Ti (space group P63/mmc, no. 194), triangular titanium adatom island (6 atoms) on the (0001)-oriented surface, unreconstructed, one layer high on the crystal's own sites, 6×6 cell, bounded by B steps (triangular microfacets) by DFT (PBEsol) => relaxation-induced stabilization energy 1.00 eV, mean intra-island bond length 2.897 Å, mean height relative to the bare terrace 2.07 Å